Simulation summary

| compound | case | functional | remark | result |
|---|---|---|---|---|
| NH adsorbed on bare C54-TiSi2(001) | coverage 0.64 per nm², intact | RPBE | may include a relaxation of the slab itself; the thin slab distorts; the surface is metastable, as it has a lower form | shortest bond from adsorbate N to surface Si 1.86 Å |
| polar dissociation of an isolated CoO(OH) molecule to CoO⁺ and OH⁻ by electron impact | - | B2GP-PLYP-D3(BJ)//ωB97X-D3(BJ) | not checked against measurements | thermochemical threshold energy at 0 K 10.91 eV |
| IrF5 adsorbed on the Al/Ir-terminated IrAl(110) surface | - | rev-vdW-DF2 | some starts fell apart, so it may be short-lived | shortest bond from adsorbate Ir to surface Ir 2.52 Å; shortest bond from adsorbate F to surface Al 1.85 Å; longest Ir-F bond length within the adsorbate 2.06 Å |
| Ge (Fd-3m) doped with 1.56 at.% substitutional Te (6.8×10²⁰ cm⁻³) | periodic array of neutral dopants, at the undoped r2SCAN lattice, no spin-orbit coupling, conduction band edge taken at L | LAK on r2SCAN geometries | not checked against measurements | share of the conduction band edge on Te 3.0 %; spin splitting of the conduction band edge (minority minus majority) 0.009 eV |